Simulation summary

Q: What does HSE06 hybrid DFT give for CaMg2Pt3 (P4/mmm) (on the lattice of CaMg2Au3)?
A: The density of electronic states g(E) within roughly 0.2 eV on either side of the Fermi level is 0.303 states/eV per atom.

Q: What does GGA-PBEsol give for TlHBr (Immm)?
A: The computed smallest direct gap is 2.609 eV.

Task: estimate the SevenNet-0 (machine-learned potential) result for LiLa2AuO2Se2 (P-4m2).
Answer: atomic volume 19.6 Å3/atom

Q: What does HSE06+D3(BJ) give for PoTe3Cl4 (Cm)?
A: The hole effective mass (harmonic mean over directions) is 0.457 m0, the ω_max(Γ) of the simulation cell is 316.6 cm⁻¹ and the excess enthalpy over a mechanical mixture of C2/m PoCl and C2/m TeCl is -1.472 meV/atom.

Q: What does SevenNet-l3i5+D3(BJ) (machine-learned potential) give for In2Ga4PAs5 (Pmm2)?
A: The softest optical mode frequency at q = 0 (negative if unstable) is 47.44 cm⁻¹.

Q: What does DFT-LDA give for 1T-SiTe2 (P-3m1)?
A: The mean Fermi speed is 5.754 10⁵ m/s.

Task: estimate the r2SCAN meta-GGA result for InPbSb2 (indium lead antimonide) (R-3m) (remark: without LO-TO splitting).
Answer: top zone-centre optical mode 108 cm⁻¹

Q: What does r2SCAN meta-GGA give for Ga4BAs5 (I-4m2)?
A: The softest optical mode frequency at q = 0 (negative if unstable) is 64.95 cm⁻¹.

Q: What does HSE06 hybrid DFT give for Ta4NbV2 (Cmmm)?
A: The computed E_gap is 0.00 eV.

Q: What does GGA-PBEsol give for WNiCu2 (P4mm)?
A: The C13 is 174.8 GPa, the C33 is 257.7 GPa, the C44 is 136.6 GPa, the ν_VRH is 0.319, the polycrystalline longitudinal sound velocity is 5.152 km s⁻¹ and the transverse sound velocity vt of the polycrystalline aggregate is 2.655 km s⁻¹.

Task: estimate the PET-OMat-S (machine-learned potential) result for InGa3Sb4 (indium gallium antimonide) (Cm) (remark: without LO-TO splitting).
Answer: top zone-centre optical mode 204 cm⁻¹

Task: estimate the PET-OMat-S+D3(BJ) (machine-learned potential) result for RbLiMoO4 (rubidium lithium molybdenum oxide) (I-4).
Answer: B0 23 GPa

Task: estimate the DFT-LDA result for CaO2 (Immm) (remark: without LO-TO splitting).
Answer: top zone-centre optical mode 933 cm⁻¹

Q: What does SevenNet-l3i5+D3(BJ) (machine-learned potential) give for AgZn2AlS4 (silver zinc aluminum sulfide) (I-42m)?
A: The C44 is 30.97 GPa, the ν_VRH is 0.365, the polycrystalline longitudinal sound velocity is 5.130 km s⁻¹, the transverse sound velocity vt of the polycrystalline aggregate is 2.367 km s⁻¹ and the θD from the mean sound velocity is 291.6 K.

Task: estimate the vdW-DF3-opt1 result for TiW2Sn (Ama2).
Answer: computed E_gap 0.00 eV

Task: estimate the HSE06 hybrid DFT result for paramontroseite VO2 (under biaxial strain of +2% in the (001) plane, other dimensions fixed).
Answer: magnetic moment per atom 0.33 Bohr magnetons per atom

Q: What does DFT-LDA give for BeMgZn2S4 (P-42m)?
A: The computed E_gap is 2.93 eV.

Task: estimate the GGA-PBEsol result for intermetallic AgSn4 (I4/mmm) (remark: without LO-TO splitting).
Answer: top zone-centre optical mode 113 cm⁻¹

Task: estimate the GGA-PBEsol result for BeZn4S3Te2 (R3m) (-1% biaxial strain in the (10-10) plane).
Answer: atomic volume 21.3 Å3/atom

Task: estimate the MACE-MPA-0 (machine-learned potential) result for intermetallic W2CrFe (Fm-3m).
Answer: atomic volume 13.5 Å3/atom

Task: estimate the PBEsol+SOC result for Ba2IrZnO6 (barium iridium zinc oxide) (Fm-3m) (remark: not the ground state).
Answer: density of electronic states g(E) within roughly 0.2 eV on either side of the Fermi level 0.507 states/eV per atom, max. atomic spin moment ms 0.810 Bohr magnetons and maximum absolute local orbital moment 0.084 Bohr magnetons

Task: estimate the vdW-DF-cx result for intermetallic ScTi5Ru2Al4 (I4mm).
Answer: density of electronic states g(E) within roughly 0.4 eV on either side of the Fermi level 0.919 states/eV per atom

Task: estimate the rSCAN result for CsZnAs (cesium zinc arsenide) (P-6m2).
Answer: computed E_gap 0.72 eV

Q: What does PET-OMat-S (machine-learned potential) give for intermetallic ZnSnBi2 (I-42d) (+0.75% [001] uniaxial strain)?
A: The atomic volume is 36.4 Å3/atom.